According to r2SCAN, Ga4Pt3RhSr2 (P-4m2) has a mean Bader basin volume (Sr) of 17.6 Å³, a mean Bader basin volume (Rh) of 21.0 Å³, a mean Bader basin volume (Pt) of 26.2 Å³ and a mean Bader basin volume (Ga) of 14.9 Å³. According to r2SCAN, CoIrSi (Pnma) has a mean Bader basin volume (Co) of 10.0 Å³, a mean Bader basin volume (Ir) of 18.1 Å³ and a mean Bader basin volume (Si) of 8.5 Å³. According to r2SCAN, Au5Mg6Zn (Immm) has a mean Bader basin volume (Mg) of 5.8 Å³, a mean Bader basin volume (Au) of 30.5 Å³ and a mean Bader basin volume (Zn) of 22.4 Å³. According to r2SCAN, GaSi5Sr4Zn2 (P-6m2) has a mean Bader basin volume (Sr) of 19.8 Å³, a mean Bader basin volume (Zn) of 21.0 Å³, a mean Bader basin volume (Ga) of 24.3 Å³ and a mean Bader basin volume (Si) of 27.6 Å³. At the r2SCAN level, Zr6TiIn (P4/mmm) shows a mean Bader basin volume (Zr) of 21.8 Å³, a mean Bader basin volume (Ti) of 18.0 Å³ and a mean Bader basin volume (In) of 29.1 Å³. At the r2SCAN+U level, NiO3Ti (P1) shows a mean Bader basin volume (Ni) of 8.8 Å³, a mean Bader basin volume (Ti) of 6.9 Å³ and a mean Bader basin volume (O) of 11.7 Å³. According to r2SCAN, CrMo2 (P-3m1) has a mean Bader basin volume (Mo) of 16.2 Å³ and a mean Bader basin volume (Cr) of 11.9 Å³. At the r2SCAN level, AlAu6Zn5 (C2/m) shows a mean Bader basin volume (Au) of 20.8 Å³, a mean Bader basin volume (Zn) of 11.4 Å³ and a mean Bader basin volume (Al) of 6.5 Å³. According to r2SCAN, CaTiIr2 (P4/mmm) has a mean Bader basin volume (Ca) of 12.2 Å³, a mean Bader basin volume (Ti) of 8.5 Å³ and a mean Bader basin volume (Ir) of 23.8 Å³. According to r2SCAN, AgGa12Sc3 (P4/mmm) has a mean Bader basin volume (Sc) of 11.4 Å³, a mean Bader basin volume (Ag) of 17.9 Å³ and a mean Bader basin volume (Ga) of 18.4 Å³. At the r2SCAN+rVV10 level, Sr2GaSbAs (P21/m) shows a mean Bader basin volume (Sr) of 21.4 Å³, a mean Bader basin volume (Ga) of 25.0 Å³, a mean Bader basin volume (Sb) of 48.7 Å³ and a mean Bader basin volume (As) of 38.0 Å³. At the r2SCAN+rVV10 level, F2I2O6Ti (P2_1) shows a mean Bader basin volume (Ti) of 6.7 Å³, a mean Bader basin volume (I) of 15.2 Å³, a mean Bader basin volume (O) of 14.8 Å³ and a mean Bader basin volume (F) of 13.3 Å³. At the r2SCAN+rVV10 level, Ag2Ba5N (Fmmm) shows a mean Bader basin volume (Ba) of 41.5 Å³, a mean Bader basin volume (Ag) of 43.4 Å³ and a mean Bader basin volume (N) of 19.3 Å³. According to r2SCAN+rVV10, La4IrPSe2 (P2/m) has a mean Bader basin volume (La) of 22.6 Å³, a mean Bader basin volume (Ir) of 33.5 Å³, a mean Bader basin volume (P) of 31.9 Å³ and a mean Bader basin volume (Se) of 34.0 Å³. According to r2SCAN+rVV10, Cl6OsRb2 (I4/mmm) has a mean Bader basin volume (Rb) of 26.3 Å³, a mean Bader basin volume (Os) of 13.6 Å³ and a mean Bader basin volume (Cl) of 28.5 Å³. At the r2SCAN level, SrIrSn3 (I4mm) shows a mean Bader basin volume (Sr) of 20.4 Å³, a mean Bader basin volume (Ir) of 28.3 Å³ and a mean Bader basin volume (Sn) of 26.8 Å³. According to r2SCAN, Y3Co (Pnma) has a mean Bader basin volume (Y) of 23.6 Å³ and a mean Bader basin volume (Co) of 34.8 Å³. According to r2SCAN, CuIn3Sr2 (Cm) has a mean Bader basin volume (Sr) of 21.0 Å³, a mean Bader basin volume (Cu) of 24.1 Å³ and a mean Bader basin volume (In) of 32.9 Å³. At the r2SCAN+rVV10 level, BaLaSb2Se6 (P2_1/c) shows a mean Bader basin volume (Ba) of 27.0 Å³, a mean Bader basin volume (La) of 21.2 Å³, a mean Bader basin volume (Sb) of 24.2 Å³ and a mean Bader basin volume (Se) of 31.2 Å³. According to r2SCAN+rVV10, Mg2P2Se6 (C2/m) has a mean Bader basin volume (Mg) of 6.1 Å³, a mean Bader basin volume (P) of 14.5 Å³ and a mean Bader basin volume (Se) of 33.3 Å³. At the r2SCAN level, Sc3Hf5P8 (R-3m) shows a mean Bader basin volume (Sc) of 10.4 Å³, a mean Bader basin volume (Hf) of 13.2 Å³ and a mean Bader basin volume (P) of 24.0 Å³. According to r2SCAN, As2CeLiZn (P3m1) has a mean Bader basin volume (Li) of 3.5 Å³, a mean Bader basin volume (Ce) of 21.6 Å³, a mean Bader basin volume (Zn) of 16.9 Å³ and a mean Bader basin volume (As) of 33.2 Å³. According to r2SCAN+U+rVV10, C10H26Co3N4O20P4 (P-1) has a mean Bader basin volume (N) of 11.5 Å³, a mean Bader basin volume (H) of 3.4 Å³, a mean Bader basin volume (Co) of 9.3 Å³, a mean Bader basin volume (C) of 9.1 Å³, a mean Bader basin volume (P) of 3.5 Å³ and a mean Bader basin volume (O) of 15.6 Å³. According to r2SCAN, Ga2Pu (P6/mmm) has a mean Bader basin volume (Pu) of 23.4 Å³ and a mean Bader basin volume (Ga) of 21.2 Å³.